DFT results

LiGaSi2O6 (C2/c)
functional: r2SCAN
energy above the ground-state hull: 13 meV per atom
atomisation energy per atom: 5.79 eV/atom
crystal density: 3.74 g/cm3